Simulation summary

When TiTaFeIr (F4̄3m) is calculated with r2SCAN meta-GGA, the 5d orbital population per Ir atom (occupied states) is 7.8 and the band center ε_5d − E_F of occupied Ir states is -4.35 eV. When Zr₆CoIn₂ (P6̄2m) is calculated with r2SCAN meta-GGA, the 5p orbital population per In atom (occupied states) is 2.5 and the band center ε_5p − E_F of occupied In states is -2.06 eV. When Sc₄IrCl₄ (C2/c) is calculated with r2SCAN meta-GGA, the 3d orbital population per Sc atom (occupied states) is 1.8, the band center ε_3d − E_F of occupied Sc states is -2.81 eV, the 5d orbital population per Ir atom (occupied states) is 7.9, the band center ε_5d − E_F of occupied Ir states is -3.51 eV, the 3p orbital population per Cl atom (occupied states) is 5.5 and the band center ε_3p − E_F of occupied Cl states is -6.77 eV. We ran r²SCAN+rVV10 on C15H15NO4 (P-1) and found that its 2p orbital population per C atom (occupied states) is 2.7, its centroid of the occupied C 2p PDOS (E_VBM = 0) is -5.82 eV, its 1s orbital population per H atom (occupied states) is 0.7, its centroid of the occupied H 1s PDOS (E_VBM = 0) is -6.48 eV, its 2p orbital population per O atom (occupied states) is 4.4 and its centroid of the occupied O 2p PDOS (E_VBM = 0) is -4.98 eV. We ran r2SCAN meta-GGA on Sr₂HfSnO₆ (P2₁/c) and found that its 2p orbital population per O atom (occupied states) is 5.1 and its centroid of the occupied O 2p PDOS (E_VBM = 0) is -1.58 eV. When Lu₂Ti₄O₁₁ (C2/c) is calculated with r2SCAN meta-GGA, the 2p orbital population per O atom (occupied states) is 4.9 and the centroid of the occupied O 2p PDOS (E_VBM = 0) is -2.00 eV. When AgMnF4·4H2O (P21/m) is calculated with r²SCAN+U+rVV10, the 1s orbital population per H atom (occupied states) is 0.3, the centroid of the occupied H 1s PDOS (E_VBM = 0) is -8.90 eV, the 2p orbital population per F atom (occupied states) is 5.7 and the centroid of the occupied F 2p PDOS (E_VBM = 0) is -4.76 eV. When Y₂ZrSe₅ (Cmcm) is calculated with r²SCAN+rVV10, the 4d orbital population per Y atom (occupied states) is 1.8, the 4d orbital population per Zr atom (occupied states) is 2.6, the 4p orbital population per Se atom (occupied states) is 4.7 and the centroid of the occupied Se 4p PDOS (E_VBM = 0) is -2.31 eV. When YCuMo₂O₈ (P1) is calculated with r2SCAN meta-GGA, the 4d orbital population per Y atom (occupied states) is 1.0, the centroid of the occupied Y 4d PDOS (E_VBM = 0) is -5.13 eV, the 3d orbital population per Cu atom (occupied states) is 9.6, the centroid of the occupied Cu 3d PDOS (E_VBM = 0) is -0.98 eV, the 4d orbital population per Mo atom (occupied states) is 3.4 and the centroid of the occupied Mo 4d PDOS (E_VBM = 0) is -6.15 eV. We ran r2SCAN meta-GGA on Ag₅ZnGa₄ (C2/m) and found that its 4d orbital population per Ag atom (occupied states) is 9.8, its band center ε_4d − E_F of occupied Ag states is -5.02 eV, its 3d orbital population per Zn atom (occupied states) is 10, its band center ε_3d − E_F of occupied Zn states is -7.95 eV, its 4s orbital population per Ga atom (occupied states) is 1.3 and its band center ε_4s − E_F of occupied Ga states is -6.12 eV. We ran r2SCAN meta-GGA on ordered Zn₂Ga₀.₅Al₀.₅ (Pmmm) and found that its 3d orbital population per Zn atom (occupied states) is 10, its band center ε_3d − E_F of occupied Zn states is -7.93 eV, its 4s orbital population per Ga atom (occupied states) is 1.5, its band center ε_4s − E_F of occupied Ga states is -6.45 eV, its 4p orbital population per Ga atom (occupied states) is 3.0 and its band center ε_4p − E_F of occupied Ga states is -4.23 eV. We ran r²SCAN+rVV10 on PaBr₅ (P2₁/c) and found that its 6d orbital population per Pa atom (occupied states) is 2.6, its 5f orbital population per Pa atom (occupied states) is 1.6, its centroid of the occupied Pa 5f PDOS (E_VBM = 0) is -0.98 eV, its 4p orbital population per Br atom (occupied states) is 5.1 and its centroid of the occupied Br 4p PDOS (E_VBM = 0) is -1.33 eV. When Y2HfPt2 (P4/mbm) is calculated with r2SCAN meta-GGA, the 4d orbital population per Y atom (occupied states) is 2.0, the band center ε_4d − E_F of occupied Y states is -2.28 eV, the 5d orbital population per Hf atom (occupied states) is 2.9, the band center ε_5d − E_F of occupied Hf states is -2.35 eV, the 5d orbital population per Pt atom (occupied states) is 8.9 and the band center ε_5d − E_F of occupied Pt states is -3.86 eV. When ordered RhIn₀.₂Ga₀.₈ (P4/mmm) is calculated with r2SCAN meta-GGA, the 4d orbital population per Rh atom (occupied states) is 8.4, the band center ε_4d − E_F of occupied Rh states is -2.94 eV, the 5s orbital population per In atom (occupied states) is 0.9, the band center ε_5s − E_F of occupied In states is -7.07 eV, the 5p orbital population per In atom (occupied states) is 2.0 and the band center ε_5p − E_F of occupied In states is -4.26 eV. We ran r²SCAN+U on Cu₂Mg(PO₄)₂ (C2) and found that its 3d orbital population per Cu atom (occupied states) is 9.2, its centroid of the occupied Cu 3d PDOS (E_VBM = 0) is -3.36 eV, its 3p orbital population per P atom (occupied states) is 1.0, its centroid of the occupied P 3p PDOS (E_VBM = 0) is -5.38 eV, its 2p orbital population per O atom (occupied states) is 5.1 and its centroid of the occupied O 2p PDOS (E_VBM = 0) is -3.15 eV. We ran r2SCAN meta-GGA on CaNiGe2Si (I4mm) and found that its 3p orbital population per Si atom (occupied states) is 3.0 and its band center ε_3p − E_F of occupied Si states is -3.55 eV.